MnFe3 in I4/mmm, (100) surface, 5.1 Å film
functional: DFT (PBEsol)
remark: doubtful
average DOS within approximately ±0.2 eV of the Fermi level: 1.249 states/eV per atom
spin polarisation in the vicinity of the Fermi level: -37.75 %
maximum spin magnetic moment on a single atom: 3.440 μB

CdI2-type zirconium ditelluride, Pb atom occupying a Zr lattice site, 25% Pb substitution
functional: r2SCAN+rVV10
average DOS within approximately ±0.4 eV of the Fermi level: 0.505 states/eV per atom